Computed values

3C-SiC (space group F-43m), C on Si's site next to C on Si's site, 3C polytype, charge +1, Cs symmetry, local vibrational mode: the 2nd highest of 5 | HSE06 at r2SCAN's lattice (remark: may lie within the host's longitudinal optical band) | ν$_{harm}$ 1019 1/cm
bare GaAs(111)B-(2×2), reaction H2S(g) → SH* + H* (dissociative adsorption) at two atoms of one trimer (bare As and bare As), surface supercell of 1.66 nm² | rev-vdW-DF2//r2SCAN+rVV10 (remark: not checked against measurements) | precursor-state adsorption energy before reaction (negative = bound) -0.22 eV
amorphous phase of Ru$_{60}$Mo$_{15}$N$_{25}$, generated by melt quenching | PBEsol (remark: a learned potential made the glass) | typical d$_{NN}$(Mo–Mo) 2.89 angstrom | typical distance from Mo to its nearest N neighbor 2.02 angstrom | typical distance from Mo to its nearest Ru neighbor 2.60 angstrom | typical d$_{NN}$(N–N) 2.72 angstrom | typical distance from N to its nearest Ru neighbor 1.97 angstrom | typical d$_{NN}$(Ru–Ru) 2.55 angstrom
oxygen vacancy near the interface of (110)-oriented GaAs with HfO$_2$, a-HfO$_2$, 3.2 Å from interface 1 = upper GaAs(110) surface in contact with HfO$_2$, 4×Hf coordination | TASK (remark: one site in one model; a lower structure may be missing; the same calculation in HSE06 missed its lab check) | thermodynamic charge-state transition energy (+2/+1) from the valence band top of GaAs 0.48 eV
gas-phase dissociative ionization e⁻ + SbH2(OSiMe3) → SbH2 + OSiMe3⁺ (rearranged) + 2 e⁻ | CCSD(T)//ωB97X-D3(BJ) (remark: not checked against measurements) | 0 K thermochemical threshold energy 9.52 eV
Ir(acac)2(ad) + O(ad) → Ir(CH$_3$C(O)CHC(CH$_2$)O)(acac)(ad) + OH(ad) on the (100) face of iridium, acac: acetylacetonate | harmonic transition-state theory on r2SCAN+rVV10//rev-vdW-DF2 (remark: the same calculation in rev-vdW-DF2 missed its lab check on barriers; the barrier may be too low, as DFT didn't follow the whole path; the barrier may be far too high, as the path may not begin at the reactant's lowest pose) | log10 of the forward rate constant in s⁻¹ at 200 °C, per site at unit coverages -1.7 | log10 of the forward rate constant in s⁻¹ at 300 °C, per site at unit coverages 0.6 | log10 of the forward rate constant in s⁻¹ at 400 °C, per site at unit coverages 2.2 | log10(k$_{rev}$/s⁻¹) at 300 °C, per site at unit coverages -6.6
bare Al(111), C atom (bonded to 3 H and N; one of 6 alike) of intact adsorbed HfCp(NMe2)3, coverage 0.91 per nm² | r2SCAN ΔSCF on r2SCAN+rVV10 geometries (remark: not checked against measurements) | initial-state part of the C 1s shift (relative to C bonded to 3 H and N in gaseous HfCp(NMe2)3, after adding the adsorbate-free surface's work function) 1.55 eV
initially clean GaN(10-10) after adsorption of 12.2 F atoms per nm², reaction 1/2 F2(g) → F(surface), cell area 0.99 nm² | r2SCAN+rVV10 (remark: not checked against measurements; a rebuilt layer, which a real surface needn't reach; this coverage is unstable against its neighbours, or a lower structure was missed) | incremental reaction energy, averaged from 8.1 per nm² up to this coverage -2.63 eV